Computed values

DFT (PBE) run on indium(II) sulfide, atomically thin sheet finished: electron affinity = 4.69 eV
DFT (PBEsol) run on ZrHfGe2Si2 (C2), -2.25% uniaxial strain along [001], other dimensions held finished: mean nearest-neighbour distance = 2.634 Å, shortest bond length from Si to its first coordination sphere = 2.625 Å, first-shell Si bond distance (max.) = 3.418 Å
DFT (PBEsol) run on In4Al2P3Sb3 (P3m1), on the lattice of In4Al2As3Sb3 finished: mean nearest-neighbour distance = 2.612 Å, average distance from the P site to its 4 nearest neighbors = 2.617 Å
DFT (PBEsol) run on hexagonal IrAgGa6 (P-6m2), at 4 GPa finished: volume change = -3.914 %